Calculated properties

formula	system	theory	remark	Zn 1s BE shift (initial state only) vs. mean Zn BE of the defect-free film [eV]	Zn 1s binding energy shift without final-state effects, relative to the same atom in the absence of the defect [eV]
In-Ga-Zn oxide (amorphous, 4:2:3 metal atomic ratio)	Zn atom (with a share of the trapped electrons; neighbours O at 1.94 and 2.05 Å; H at 1.69 Å; nearest metal Ga at 2.46 Å; 1.45 Å from the defect) at an O vacancy with one H 2.2 Å away (charge -1; as H on metal; the missing O was bonded to 1 In, 1 Ga and 2 Zn; the metals nearest to the vacant site are Zn at 1.4 Å, Ga at 1.5 Å, Zn at 2.0 Å, In at 2.4 Å and Zn at 3.4 Å)	r²SCAN	not checked against measurements; a learned potential made the glass; it may ionize in a larger cell; metals trap two of the electrons, and in HSE06 such forms are almost never as stable as charge +1; without the cell's charged background, about 0.2 eV higher per unit of positive charge; with the core hole its sign may differ	0.91	0.39
amorphous In-Zn-O with In:Zn = 1:5	Zn atom (neighbours O at 1.90, 1.93 and 2.01 Å; H at 1.82 Å; nearest metal Zn at 2.85 Å; 1.82 Å from the defect) at an O vacancy holding one H (charge +1; as H on metal; the missing O was bonded to 2 In and 2 Zn; nearest metals Zn at 2.0 Å, In at 2.2 Å, Zn at 2.3 Å, In at 2.4 Å and In at 2.8 Å)	r²SCAN	not checked against measurements; a learned potential made the glass; without the cell's charged background, about 0.2 eV higher per unit of positive charge; with the core hole its sign may differ	0.27	0.73